Formula	System	Method	Remark	Segregation energy from its most stable site in bulk MoSi2 (negative if bound) (mean per solute atom) [eV]
Cl at the asymmetric 60° grain boundary (-9 3 4)/(-5 -1 20) in C11b MoSi2	lowest arrangement found, 3.32 solute atoms per nm²	PBEsol	not checked against measurements; the solute changed the boundary's structure; a lower structure may exist	-7.23